According to PBEsol on r²SCAN geometries, amorphous Si4O5N2 with one added Cu atom (charge state q = +1, arithmetic mean over cells) (remark: not checked against measurements; a learned potential made the glass) has an activation barrier for moving 10 Å from the ground-state site of 1.90 eV.